Computed values

Crystal; Method; Remark; Result
tetragonal ZrSiO4 (110)/orthorhombic TlI (010); r2SCAN+rVV10; -; "work of separation per unit area 0.30 J/m2; smallest cross-interface atomic separation 2.68 Å; interface dipole potential step ΔV 0.36 eV"
tetragonal MoO2 (100)/orthorhombic CaZrO3 (001); r2SCAN+rVV10; this method failed a lab check: work of separation; work of separation per unit area 1.24 J/m2